Calculations on Cs$_2$Ge$_2$S$_5$ in C2/c with r2SCAN+rVV10 yield a m$_h$* (6° from a*) of 5.3 mₑ, a hole effective mass along the b axis of 8.9 mₑ and a hole effective mass m$_h$* at 6° from [001] of 25 mₑ.
With r2SCAN, we obtain for RbSm₂CuS₄ (rubidium samarium copper sulfide) in Cmcm a hole mass along the a-axis of 0.69 mₑ, a m$_h$* (∥ c) of 2.2 mₑ and a hole effective mass along the b axis of 6.6 mₑ.
Calculations on bismuth sulphate in C2/c with r2SCAN yield a hole effective mass along the b axis of 2.1 mₑ, a hole effective mass m$_h$* at 13° from [001] of 3.4 mₑ and a m$_h$* (13° from a*) of 7.2 mₑ.
Calculations on Bi$_4$Pd$_4$Zr$_3$ in I$\bar{4}$2m with r2SCAN yield a m* of holes parallel to the (001) plane of 0.42 mₑ and a m$_h$* (∥ c) of 19 mₑ.